First-principles data

formula & symmetry & system & functional & remark & result \\
\hline
AlCu$_6$Ge & Pmm2, No. 25 & biaxially strained by +2% in the (100) plane & PBEsol & - & a 4.100 Å; unit-cell edge length b 5.274 Å; c-axis length 4.581 Å; ρ 8.063 g/cm³; mean nearest-neighbor separation 2.547 Å; distance from copper to the closest atom in its first coordination shell 2.541 Å \\
Ta$_3$Zr$_2$N$_5$ & R$\bar{3}$m, No. 166 & at 20 gigapascals & r²SCAN+SOC & - & density of electronic states g(E) within roughly 0.2 eV on either side of the Fermi level 0.356 states/eV per atom \\
Zr$_2$VCN$_2$ & I4mm, No. 107 & - & PBE & doubtful & formation energy per atom -1.15 eV per atom \\
AgScBr$_4$ & P2/m, No. 10 & under uniaxial strain of -2.4% in the [001] direction & PBE0 & - & calculated band gap 3.35 eV \\